{"compound": "hydroxylated (0001) surface of α-Al2O3 with a bridging OH density of 15.3 nm⁻²", "system": "reaction O-AlEt2* + O3 → O-AlEt(CH2CH2-OOOH)* (oxidant's insertion; following O-H* + AlEt3 → O-AlEt2* + C2H6; the grafted Al is bonded to one O and one OH of the surface), 1.37 nm² supercell", "method": "RPBE//r²SCAN+rVV10", "remark": "not checked against measurements; a barrierless path may exist; a lower path may exist; its electronic state is in doubt; one determinant describes ozone poorly", "energy barrier measured from the adsorbed state [eV]": 0.35}
{"compound": "amorphous gallium zinc oxide with an atomic Ga:Zn ratio of 1:1", "system": "Ga atom (neighbours O at 1.84, 1.84 and 1.87 Å; nearest metal Ga at 3.02 Å; 2.84 Å from the defect) with the most spin in its sphere at an O vacancy holding one H (charge 0; as H on metal; the missing O was bonded to 2 Ga and 2 Zn; nearest metals Zn at 1.8 Å, Ga at 2.1 Å, Zn at 2.6 Å, Ga at 2.8 Å and Zn at 3.1 Å)", "method": "LAK on r²SCAN geometries", "remark": "a learned potential made the glass; it may ionize in a larger cell; this form is never the stable one in HSE06", "s-projected atomic spin population (PAW sphere) [electrons]": 0.133, "atomic p spin population (PAW sphere) [electrons]": 0.091, "spin-up minus spin-down d occupation in the atom's PAW sphere [electrons]": 0.001}
{"compound": "SiH2(NHtBu)2 adsorbed on bare GaAs(110)", "system": "intact molecule, surface coverage 0.55 nm^-2", "method": "rev-vdW-DF2//r²SCAN+rVV10", "remark": "the same calculation in r2SCAN+rVV10 missed its lab check", "adsorption energy E_ads (negative = exothermic) [eV]": -0.98}
{"compound": "the reaction SiCl3OCH(CH3)2* → CH3CH(CH3)O* + SiCl3* on Si/Ti-terminated Ti5Si3(0001)", "method": "harmonic transition-state theory on RPBE//rev-vdW-DF2", "remark": "the program warned about an electronic state; only an estimate, as no saddle converged", "log10 of the forward rate coefficient in s⁻¹ at 200 °C": 4.1, "log10 of the forward rate coefficient in s⁻¹ at 300 °C": 5.7, "log10 of the forward rate coefficient in s⁻¹ at 400 °C": 6.8, "log10(k_rev/s⁻¹) at 300 °C, per site at unit coverages": -8.7, "log10 of the probability of reaction per surface impingement from the gas at 300 °C": -5.7}
{"compound": "Ge-O bond breaking by HF2⁻(aq) in GeO2 modeled as a Ge(OH)3-OGe(OH)3 cluster", "system": "no explicit water beyond the model, etchant concentration 1 mol·L⁻¹, associative mechanism", "method": "LC-ωPBE-D3(BJ)/SMD//B3LYP-D4", "remark": "this method missed its lab check; the vibrations don't confirm a saddle; with so few waters the separated reactants lie too high, so the etchant seems too reactive", "ΔG(TS2, Ge–O cleavage + H transfer) vs. separated reactants at 25 °C [kJ/mol]": 22.6}
{"compound": "a-Sn-Zn-O (Sn:Zn = 1:2) containing an H_i defect", "system": "N = 154 atoms, sample 6, EF − E_CBM = 0, with respect to ½H2", "method": "DD-PBE0", "remark": "a learned potential made the glass; not checked against measurements", "formation energy at the most stable site in charge state +1 [eV]": -0.61, "formation energy of the charge -1 defect at its most stable site, with only hydrides counted in the -1 state [eV]": 0.11, "formation energy of a hydroxyl with two nearby trapped electrons at the most stable site in charge state -1 [eV]": -0.30}
{"compound": "fluorinated β-Ga2O3(010), with 2.9 terminal F and 8.7 bridging F per nm²", "system": "etch step *GaF3 + *O + HF(g) + H2O(g) → *GaF3-F + *O-H + H2O(g) (HF splitting its H-F bond over GaF3 and O, with H2O as the proton's relay), 1.37 nm² cell", "method": "r²SCAN+rVV10", "remark": "the surface is metastable, as it has a lower form", "calculated Eg of the thin slab before reaction, surface states included [eV]": 3.27, "calculated gap between the highest occupied and lowest unoccupied levels of the thin slab, surface states included, after the step and loss of any gaseous product [eV]": 3.32}
{"compound": "amorphous In-Zn oxide (In:Zn = 1:5)", "system": "O atom (bonded to 1 In and 3 Zn; 3.15 Å from the defect) at an O vacancy (charge +2; the missing O was bonded to 4 Zn; nearest metals Zn at 2.0 Å, Zn at 2.1 Å, Zn at 2.3 Å, Zn at 2.5 Å and Zn at 3.3 Å)", "method": "DFT-r2SCAN", "remark": "not checked against measurements; a learned potential made the glass; includes a lasting rearrangement of the glass; without the cell's charged background, about 0.2 eV higher per unit of positive charge; with the core hole its sign may differ", "initial-state chemical shift of the O 1s binding energy from its mean in the defect-free film [eV]": -0.04, "initial-state O 1s core-level binding energy shift relative to the same atom in the defect-free structure [eV]": 0.04}